First-principles data

At the r²SCAN+rVV10 level, monoclinic Ag2Hg2GeO5 [P2/c] shows a volume of 15.5 Å³ per atom.
At the diffusion Monte Carlo on cohesion (with LDA's fixed nodes, against r²SCAN+rVV10) level, Sb2TeS2O14 [C2/m] shows a correction by diffusion Monte Carlo to the cohesive energy of -0.17 eV per atom.
At the r2SCAN level, Y4InN5 [P2/m] shows a density of 6.04 g/cm³, an energy above competing phases of 52 meV/atom and a cohesive energy of 5.82 eV/atom.
At the r²SCAN+rVV10 level, tetragonal SrAuSb [I4_1md] shows a density of 7.94 g/cm³, an energy above competing phases of 75 meV/atom, a cohesive energy of 3.78 eV/atom and a states at Fermi level of 0.28 per eV per atom.
At the r2SCAN level, trigonal NiAl3Ge3 [P-3m1] shows a volume of 19.1 Å³ per atom.
At the r²SCAN+U level, CoSbO4 [P21/c] shows a volume of 10.8 Å³ per atom.
At the r2SCAN level, tetragonal CrCoIrPdPtZn3 [P4/nmm] shows a calculated band gap of 0.00 eV.
According to r2SCAN, rhombohedral LiMgHfNbO6 [R3] has a volume of 11.3 Å³ per atom.